HSE06 ΔSCF on r2SCAN+rVV10 geometries run on hydroxylated wurtzite ZnO(0001), with 5.6 bridging OH per nm², surface Zn atom (bonded to 3 O, and to C of the adsorbate; 1.0 Å below the adsorbate-free surface's top heavy atom) beside reacted ZnEt2 (split into C2H5Zn (on O) and C2H5 (on Zn)), coverage 0.92 per nm² (remark: its lab check passed, but had no case like this; the slab has an unscreened polarization field; the slab's own field lowers the top's lines by roughly 0.2 eV against the substrate's; its calibration, in a metal, may not carry over; other products may be lower) finished: EB(Zn 2p3/2) (adsorbate-free surface E_vac = 0, calibrated to one experimental line) = 1023.99 eV